Computed values

Pt (Fm$\bar{3}$m, no. 225), free-standing (111) nanofilm (thickness 1.81 nm), d = 8 ML, current parallel to [10$\bar{1}$], T = 300 K by r²SCAN on rescaled PBEsol geometries (remark: not checked against measurements) -> width-normalized ballistic conductance 42.0 G₀/nm, ballistic conductance normalised to cross-sectional area 1.79 ×10¹⁵ S/m², (G$_{bal}$/A)/(G$_{bal}$/A)_bulk 0.879, σ/σ$_{bulk}$ (same constant τ) 0.720
CoAl (Pm$\bar{3}$m, no. 221), free-standing (100) nanofilm (thickness 1.27 nm), 9 atomic layers thick, Al-terminated top and bottom, current in the [011] direction at 300 K by DFT-PBEsol (remark: not checked against measurements) -> width-normalized ballistic conductance 9.91 G₀/nm, ballistic conductance normalised to cross-sectional area 0.604 ×10¹⁵ S/m², (G$_{bal}$/A)/(G$_{bal}$/A)_bulk 1.39, σ/σ$_{bulk}$ (same constant τ) 1.26, relative contribution of the majority spin channel to the total ballistic conductance 72 %
TaAs (I4$_1$md, no. 109), free-standing (112) nanofilm (thickness 1.12 nm), Ta-terminated upper face, dissimilar lower face, 10 atomic layers, I ∥ [11$\bar{1}$] at 300 K by RPBE on rescaled r²SCAN geometries (remark: not checked against measurements; functionals differ widely on its moments) -> width-normalized ballistic conductance 2.96 G₀/nm, ballistic conductance normalised to cross-sectional area 0.202 ×10¹⁵ S/m², (G$_{bal}$/A)/(G$_{bal}$/A)_bulk 8.11, σ/σ$_{bulk}$ (same constant τ) 3.60, relative contribution of the majority spin channel to the total ballistic conductance 47 %
Mo (Im$\bar{3}$m, no. 229), free-standing (110) nanofilm (thickness 1.12 nm), slab of 5 atomic layers, ordered Cl adlayer (7.1 atoms/nm²) on the top surface, 300 K, transport along [001] by PBEsol on rescaled r²SCAN geometries (remark: not checked against measurements; the adsorbed atoms are so close that they probably repel and overlap) -> ballistic-limit G/W (chemical potential shift Δμ = -0.2 eV) 15.4 G₀/nm, ballistic-limit G/W (chemical potential shift Δμ = -0.1 eV) 14.2 G₀/nm, ballistic-limit G/W (chemical potential shift Δμ = +0.1 eV) 14.8 G₀/nm, ballistic-limit G/W (chemical potential shift Δμ = +0.2 eV) 16.2 G₀/nm
CoSi$_2$ (Fm$\bar{3}$m, no. 225), free-standing (111) nanofilm (thickness 1.84 nm), conduction along [10$\bar{1}$] at 300 K, slab of 18 atomic layers cleaved to leave Si 0.77 Å above the underlying Co plane on each face, ordered array of 8.2 H adatoms per nm² on the upper face by PBEsol on rescaled r²SCAN geometries (remark: not checked against measurements) -> ballistic-limit G/W (chemical potential shift Δμ = -0.2 eV) 17.8 G₀/nm, ballistic-limit G/W (chemical potential shift Δμ = -0.1 eV) 16.3 G₀/nm, ballistic-limit G/W (chemical potential shift Δμ = +0.1 eV) 15.5 G₀/nm, ballistic-limit G/W (chemical potential shift Δμ = +0.2 eV) 14.4 G₀/nm
RuAl (Pm$\bar{3}$m, no. 221), free-standing (110) nanofilm (thickness 1.9 nm), d = 9 ML, current parallel to [001], T = 300 K by RPBE on rescaled r²SCAN geometries (remark: not checked against measurements; functionals differ widely on its moments) -> width-normalized ballistic conductance 29.2 G₀/nm, ballistic conductance normalised to cross-sectional area 1.18 ×10¹⁵ S/m², (G$_{bal}$/A)/(G$_{bal}$/A)_bulk 0.948, σ/σ$_{bulk}$ (same constant τ) 0.744
Ag (Fm$\bar{3}$m, no. 225), free-standing (100) nanofilm (thickness 0.41 nm), d = 2 ML, current parallel to [001], T = 300 K by DFT (r2SCAN) (remark: not checked against measurements) -> width-normalized ballistic conductance 5.33 G₀/nm, ballistic conductance normalised to cross-sectional area 1.01 ×10¹⁵ S/m², (G$_{bal}$/A)/(G$_{bal}$/A)_bulk 1.18, σ/σ$_{bulk}$ (same constant τ) 1.08
Ir (Fm$\bar{3}$m, no. 225), free-standing (111) nanofilm (thickness 1.11 nm), slab of 5 atomic layers, ordered N adlayer (7.8 atoms/nm²) on the top surface, 300 K, transport along [1$\bar{2}$1] by RPBE on rescaled r²SCAN geometries (remark: not checked against measurements) -> width-normalized ballistic conductance 21.5 G₀/nm, ballistic conductance normalised to cross-sectional area 1.48 ×10¹⁵ S/m², (G$_{bal}$/A)/(G$_{bal}$/A)_bulk 0.750, σ/σ$_{bulk}$ (same constant τ) 0.507, G$_{bal}$/G$_{bal}$,clean along the same crystal direction 0.857
Al$_3$Sc (Pm$\bar{3}$m, no. 221), free-standing (100) nanofilm (thickness 1.02 nm), 5 atomic layers thick, Al-terminated top and bottom, current in the [011] direction at 300 K by DFT (r2SCAN) (remark: not checked against measurements) -> width-normalized ballistic conductance 6.94 G₀/nm, ballistic conductance normalised to cross-sectional area 0.527 ×10¹⁵ S/m², (G$_{bal}$/A)/(G$_{bal}$/A)_bulk 0.922, σ/σ$_{bulk}$ (same constant τ) 0.841
Cu (Fm-3m), free-standing 1.45 nm thick (111) film, 7 atomic layers, 300 K, current along [10-1] by PBEsol on rescaled r²SCAN geometries (remark: not checked against measurements) -> ballistic-limit G/W (chemical potential shift Δμ = -0.2 eV) 21.8 G₀/nm, ballistic-limit G/W (chemical potential shift Δμ = -0.1 eV) 22.4 G₀/nm, ballistic-limit G/W (chemical potential shift Δμ = +0.1 eV) 22.9 G₀/nm, ballistic-limit G/W (chemical potential shift Δμ = +0.2 eV) 22.7 G₀/nm
NiSi2 (Fm-3m), free-standing 1.24 nm thick (111) film, 12 atomic layers, both faces Si-terminated and cut 0.78 Å above the next Ni layer, with 8 Cl atoms/nm² adsorbed in an ordered layer on the top face, 300 K, current along [1-21] by PBEsol on rescaled r²SCAN geometries (remark: not checked against measurements) -> width-normalized ballistic conductance 7.23 G₀/nm, ballistic conductance normalised to cross-sectional area 0.450 ×10¹⁵ S/m², (G$_{bal}$/A)/(G$_{bal}$/A)_bulk 0.740, σ/σ$_{bulk}$ (same constant τ) 0.670, G$_{bal}$/G$_{bal}$,clean along the same crystal direction 0.844
IrAl (Pm$\bar{3}$m, no. 221), free-standing (110) nanofilm (thickness 0.64 nm), slab of 3 atomic layers, ordered Cl adlayer (7.9 atoms/nm²) on the top surface, 300 K, transport along [001] by PBEsol + non-self-consistent spin-orbit coupling on rescaled r²SCAN geometries (remark: not checked against measurements; the adsorbed atoms are so close that they probably repel and overlap) -> ballistic-limit G/W (chemical potential shift Δμ = -0.2 eV) 6.99 G₀/nm, ballistic-limit G/W (chemical potential shift Δμ = -0.1 eV) 7.39 G₀/nm, ballistic-limit G/W (chemical potential shift Δμ = +0.1 eV) 6.45 G₀/nm, ballistic-limit G/W (chemical potential shift Δμ = +0.2 eV) 6.16 G₀/nm
TaN (P$\bar{6}$m2, no. 187), free-standing (0001) nanofilm (thickness 1.3 nm), 9 atomic layers thick, Ta-terminated top and bottom, current in the [11$\bar{2}$0] direction at 300 K by DFT (r2SCAN) (remark: not checked against measurements; magnetic here, unlike the bulk, perhaps spuriously; functionals differ widely on its moments; another spin state competes) -> width-normalized ballistic conductance 6.42 G₀/nm, ballistic conductance normalised to cross-sectional area 0.383 ×10¹⁵ S/m², (G$_{bal}$/A)/(G$_{bal}$/A)_bulk 10.7, σ/σ$_{bulk}$ (same constant τ) 10.4, relative contribution of the majority spin channel to the total ballistic conductance 19 %
RhAl (Pm$\bar{3}$m, no. 221), free-standing (110) nanofilm (thickness 4 nm), d = 19 ML, current parallel to [1$\bar{1}$0], T = 300 K by PBEsol + non-self-consistent spin-orbit coupling on rescaled r²SCAN geometries (remark: not checked against measurements) -> width-normalized ballistic conductance 18.7 G₀/nm, ballistic conductance normalised to cross-sectional area 0.363 ×10¹⁵ S/m², (G$_{bal}$/A)/(G$_{bal}$/A)_bulk 0.861, σ/σ$_{bulk}$ (same constant τ) 0.725
MoSi$_2$ (I4/mmm, no. 139), free-standing (110) nanofilm (thickness 0.68 nm), d = 3 ML, current parallel to [1$\bar{1}$$\bar{1}$], T = 300 K by DFT (r2SCAN) (remark: not checked against measurements) -> ballistic-limit G/W (chemical potential shift Δμ = -0.2 eV) 6.02 G₀/nm, ballistic-limit G/W (chemical potential shift Δμ = -0.1 eV) 5.62 G₀/nm, ballistic-limit G/W (chemical potential shift Δμ = +0.1 eV) 4.40 G₀/nm, ballistic-limit G/W (chemical potential shift Δμ = +0.2 eV) 3.83 G₀/nm
NbAs (I4$_1$md, no. 109), free-standing (001) nanofilm (thickness 0.59 nm), 4 atomic layers thick, inequivalent surfaces, Nb-terminated top covered by an ordered chlorine overlayer at 8.3 atoms nm⁻², T = 300 K, current ∥ the less conductive in-plane ⟨100⟩ axis by PBEsol on rescaled r²SCAN geometries (remark: not checked against measurements) -> width-normalized ballistic conductance 2.06 G₀/nm, ballistic conductance normalised to cross-sectional area 0.274 ×10¹⁵ S/m², (G$_{bal}$/A)/(G$_{bal}$/A)_bulk 5.04, σ/σ$_{bulk}$ (same constant τ) 2.12, G$_{bal}$/G$_{bal}$,clean along the same crystal direction 0.437
NiSi (Pnma), free-standing 1.84 nm thick (010) film, 11 atomic layers, with 3.5 H atoms/nm² adsorbed in an ordered layer on the top face, 300 K, current along [100] by RPBE on rescaled r²SCAN geometries (remark: not checked against measurements) -> width-normalized ballistic conductance 11.7 G₀/nm, ballistic conductance normalised to cross-sectional area 0.486 ×10¹⁵ S/m², (G$_{bal}$/A)/(G$_{bal}$/A)_bulk 0.762, σ/σ$_{bulk}$ (same constant τ) 0.552, G$_{bal}$/G$_{bal}$,clean along the same crystal direction 0.822
NiAl (Pm$\bar{3}$m, no. 221), free-standing (111) nanofilm (thickness 0.74 nm), 9-atomic-layer slab, Al termination on both surfaces, ordered O overlayer adsorbed on the upper one at a coverage of 7.1 atoms/nm², 300 K, current ∥ [10$\bar{1}$] by PBEsol on rescaled r²SCAN geometries (remark: not checked against measurements) -> ballistic-limit G/W (chemical potential shift Δμ = -0.2 eV) 5.57 G₀/nm, ballistic-limit G/W (chemical potential shift Δμ = -0.1 eV) 4.72 G₀/nm, ballistic-limit G/W (chemical potential shift Δμ = +0.1 eV) 6.50 G₀/nm, ballistic-limit G/W (chemical potential shift Δμ = +0.2 eV) 6.49 G₀/nm
TiN (Fm-3m), free-standing 0.64 nm thick (100) film, 3 atomic layers, with 5.6 Cl atoms/nm² adsorbed in an ordered layer on the top face, 300 K, current along [001] by PBEsol on rescaled r²SCAN geometries (remark: not checked against measurements) -> width-normalized ballistic conductance 6.84 G₀/nm, ballistic conductance normalised to cross-sectional area 0.840 ×10¹⁵ S/m², (G$_{bal}$/A)/(G$_{bal}$/A)_bulk 0.742, σ/σ$_{bulk}$ (same constant τ) 0.612, G$_{bal}$/G$_{bal}$,clean along the same crystal direction 0.775
TiSi$_2$ (Fddd, no. 70), free-standing (001) nanofilm (thickness 1.7 nm), short axis a, long axis c, 8 layers of atoms, ordered N adsorption on the top surface only, areal density 5.1 at./nm², temperature 300 K, transport direction [100] by DFT (r2SCAN) (remark: not checked against measurements; magnetic here, unlike the bulk, perhaps spuriously; functionals differ widely on its moments) -> width-normalized ballistic conductance 10.0 G₀/nm, ballistic conductance normalised to cross-sectional area 0.454 ×10¹⁵ S/m², (G$_{bal}$/A)/(G$_{bal}$/A)_bulk 0.679, σ/σ$_{bulk}$ (same constant τ) 0.472, relative contribution of the majority spin channel to the total ballistic conductance 53 %, G$_{bal}$/G$_{bal}$,clean along the same crystal direction 0.873
MoP (P$\bar{6}$m2, no. 187), free-standing (0001) nanofilm (thickness 0.8 nm), 5-atomic-layer slab, Mo termination on both surfaces, ordered F overlayer adsorbed on the upper one at a coverage of 5.5 atoms/nm², 300 K, current ∥ [1$\bar{1}$00] by RPBE on rescaled r²SCAN geometries (remark: not checked against measurements) -> width-normalized ballistic conductance 7.17 G₀/nm, ballistic conductance normalised to cross-sectional area 0.695 ×10¹⁵ S/m², (G$_{bal}$/A)/(G$_{bal}$/A)_bulk 1.16, σ/σ$_{bulk}$ (same constant τ) 0.498
Rh (Fm-3m), free-standing 1.14 nm thick (100) film, 6 atomic layers, with 6.9 N atoms/nm² adsorbed in an ordered layer on the top face, 300 K, current along [001] by DFT (r2SCAN) (remark: not checked against measurements) -> ballistic-limit G/W (chemical potential shift Δμ = -0.2 eV) 20.0 G₀/nm, ballistic-limit G/W (chemical potential shift Δμ = -0.1 eV) 20.8 G₀/nm, ballistic-limit G/W (chemical potential shift Δμ = +0.1 eV) 21.6 G₀/nm, ballistic-limit G/W (chemical potential shift Δμ = +0.2 eV) 20.9 G₀/nm
Au (Fm$\bar{3}$m, no. 225), free-standing (111) nanofilm (thickness 1.91 nm), d = 8 ML, current parallel to [1$\bar{2}$1], T = 300 K by RPBE on rescaled r²SCAN geometries (remark: not checked against measurements) -> width-normalized ballistic conductance 20.1 G₀/nm, ballistic conductance normalised to cross-sectional area 0.803 ×10¹⁵ S/m², (G$_{bal}$/A)/(G$_{bal}$/A)_bulk 0.960, σ/σ$_{bulk}$ (same constant τ) 0.964
CuAl$_2$ (I4/mcm, no. 140), free-standing (110) nanofilm (thickness 2.83 nm), slab of 27 atomic planes cleaved to leave Al 0.77 Å above the underlying Cu plane on each face, conduction along [001] at 300 K by RPBE on rescaled r²SCAN geometries (remark: not checked against measurements) -> width-normalized ballistic conductance 37.3 G₀/nm, ballistic conductance normalised to cross-sectional area 1.00 ×10¹⁵ S/m², (G$_{bal}$/A)/(G$_{bal}$/A)_bulk 0.888, σ/σ$_{bulk}$ (same constant τ) 0.788